Simulation summary

Q: What does r2SCAN+rVV10 give for SrInAs (Pnma) (at 300 K) (remark: metallic, and in good metals electrons carry most of the heat; the lattice part leaves out scattering by electrons, so may be too high)?
A: The lattice thermal conductivity (a) is 1.2 W/(m K), the lattice thermal conductivity (b) is 2.5 W/(m K) and the lattice thermal conductivity (c) is 1.5 W/(m K).

Q: What does DFT (r2SCAN) give for AuGeP₃Si (Cm, no. 8) (at 600 K) (remark: metallic, and in good metals electrons carry most of the heat; the lattice part leaves out scattering by electrons, so may be too high)?
A: The lattice thermal conductivity (a) is 2.6 W/(m K), the lattice thermal conductivity (b) is 4.6 W/(m K) and the lattice thermal conductivity (c) is 2.6 W/(m K).

Q: What does r2SCAN+rVV10 give for CdS (R3m, no. 160) (at 300 K)?
A: The lattice thermal conductivity (a) is 9.3 W/(m K), the lattice thermal conductivity (b) is 9.3 W/(m K) and the lattice thermal conductivity (c) is 9.0 W/(m K).
As measured, CdS (greenockite, P63mc) has a thermal conductivity of 14 W/(m K) (in the basal plane). As measured, CdS (wurtzite, P63mc) has a thermal conductivity of 0.2 W/(cm K) (along c).

Task: estimate the DFT (r2SCAN) result for BeMgO₄Zn₂ (I4̄2m, no. 121) (at 300 K).
Answer: lattice thermal conductivity (a) 30 W/(m K), lattice thermal conductivity (b) 30 W/(m K) and lattice thermal conductivity (c) 26 W/(m K)